Computed values

thermally driven ALD of TiSi2 on the silicon-terminated (021) plane of its C49 polymorph (cell edges b > c > a), dosing TiBr4 and then Si3H8 (doses: 10 Pa for 2 s then 100 Pa for 10 s, with 5 s purges) was studied in a mean-field microkinetic model on optB88-vdW//rev-vdW-DF2 (worse than guessing on published processes) (remark: this model missed its lab check; some by-products' volatility is assumed; self-limited growth), where its net GPC (Si, 300 °C) equals 0.61 atoms/nm², its net GPC (Ti, 300 °C) equals 0.31 atoms/nm², its net GPC (Si, 400 °C) equals 2.6 atoms/nm² and its net GPC (Ti, 400 °C) equals 1.3 atoms/nm². Within a mean-field microkinetic model on RPBE//rev-vdW-DF2 (worse than guessing on published processes), thermal ALD, film: WSi2, starting surface: tetragonal WSi2(112), Si-terminated, pulse sequence: WCl5, SiH3CH3 (doses: 10 Pa for 2 s then 100 Pa for 10 s, with 5 s purges) (remark: this model missed its lab check; some by-products' volatility is assumed; saturation is unsure, as dense layers rebuild the surface; no growth of WSi2; that may be false, as this functional puts deposition too far uphill) is found to have a net GPC (Si, 300 °C) of -0.11 atoms/nm² and a net GPC (W, 300 °C) of -0.054 atoms/nm². Within a mean-field microkinetic model on rev-vdW-DF2 (worse than guessing on published processes), TaSi2 growth by thermal atomic layer deposition on (10-12)-oriented, silicon-terminated TaSi2 with tetracarbonyl(cyclopentadienyl)tantalum dosed before SiH3CH3 (doses: 10 Pa for 2 s then 100 Pa for 10 s, with 5 s purges) (remark: this model missed its lab check; the model has no sink for the precursor's carbon, so any that stays limits growth; saturation is unsure, as dense layers rebuild the surface; no growth of TaSi2, with solid SiC favoured; that may be false, as this functional puts deposition too far uphill) is found to have a net GPC (Si, 300 °C) of 0.00 atoms/nm², a net GPC (Ta, 300 °C) of 0.00 atoms/nm², a net GPC (Si, 400 °C) of 0.00 atoms/nm² and a net GPC (Ta, 400 °C) of 0.00 atoms/nm².